Simulation summary

At the PET-OMAD-S (machine-learned potential) level, In₂CdTe₂ (space group P2₁/m) shows an isotropic shear modulus μ (Hill approximation) of 9.36 GPa, an E_Hill of 25.28 GPa, a νH of 0.351, a polycrystalline longitudinal sound velocity of 2.451 km/s, an aggregate shear-wave velocity VS of 1.174 km/s and an elastic Debye temperature θD of 127.6 K.
At the EAM (force field) level, Fe5Co4Ni (space group P4/mmm) shows an isotropic shear modulus μ (Hill approximation) of 62.73 GPa, an E_Hill of 168.0 GPa, an elastic stiffness constant C11 of 203.1 GPa, an elastic stiffness constant C12 of 160.1 GPa, an elastic stiffness constant C13 of 160.1 GPa and an elastic stiffness constant C33 of 203.0 GPa.
At the PET-MAD-S 1.6 (machine-learned potential) level, Ag2HgZrS2Te2 (space group C2) shows an isotropic shear modulus μ (Hill approximation) of 9.44 GPa, an E_Hill of 26.42 GPa, a νH of 0.400, a polycrystalline longitudinal sound velocity of 3.087 km/s, an aggregate shear-wave velocity VS of 1.261 km/s and an elastic Debye temperature θD of 138.5 K.
According to SevenNet-l3i5 (machine-learned potential), CsPdO₆Br (space group P312) (in the unit cell of CsPdO₆I) has an isotropic shear modulus μ (Hill approximation) of 15.77 GPa, an E_Hill of 41.22 GPa, an elastic stiffness constant C11 of 106.0 GPa, an elastic stiffness constant C12 of 51.53 GPa, an elastic stiffness constant C13 of 10.29 GPa and an elastic stiffness constant C33 of 33.77 GPa.